Q: What does PBEsol on HSE06 geometries give for the Zn$_{\mathrm{Sn}}$–Nb$_{\mathrm{Sn}}$ center in cassiterite (O$_{2}$Sn) (spin-1/2 center with charge 0, near-Cs symmetry)?
A: The net spin magnetization summed over all Nb sites is 0.00 electrons, the net spin magnetization summed over all O sites is 1.03 electrons, the net spin magnetization summed over all Sn sites is -0.03 electrons and the net spin magnetization summed over all Zn sites is 0.00 electrons.